At the r²SCAN level, lithium incorporated on the silver sublattice in monoclinic La6AuAg intermetallic (#12) (substitution level 1/4) shows a DOS near E_F (about ±0.4 eV) of 1.169 states/eV per atom.
At the r²SCAN level, a (100) surface slab of BaPtGa3 intermetallic (thickness t ≈ 11 Å) shows a DOS near E_F (about ±0.2 eV) of 0.572 states/eV per atom.
At the optB86b-vdW level, monoclinic InGaAl4P2Sb4 (#8) (remark: doubtful: it includes the strain energy of another functional's geometry) shows a heat of formation of -0.23 eV per atom.
According to Stillinger-Weber (force field), orthorhombic ordered Cd0.75Zn0.25S0.25Te0.75 (#38) has a VRH shear modulus G of 22.20 GPa, a Young's modulus (Voigt–Reuss–Hill average) of 58.05 GPa, a ν_VRH of 0.307, a polycrystalline longitudinal elastic wave velocity v_l of 3.751 km/s, an isotropic aggregate V_S of 1.978 km/s and a θ_D from elastic constants of 212.1 K.
According to HSE06, a (11-20)-oriented trigonal ordered Ba0.5Ca0.5ZnSn surface (#164) (t_film = 7.0 Å) (remark: doubtful: it includes the strain energy of another functional's geometry) has an E_surf of 0.74 J/m².
At the PBEsol level, a neutral manganese-site vacancy (14-fold site) in rhombohedral Mn3Ga4 intermetallic (#166) (28-atom simulation cell, Ga-rich chemical potentials) shows a formation enthalpy of 0.84 eV.
At the HSE06 level, tetragonal NaBaAgSnSe4 (#82) shows a heat of formation of -1.07 eV per atom.
At the HSE06 level, a (11-20)-oriented surface of trigonal Co2Ni7 intermetallic (#162) (t_film = 8.5 Å) (remark: doubtful: the run may have ended in a false, metastable or unconverged electronic or spin state) shows a vacuum work function of 4.14 eV.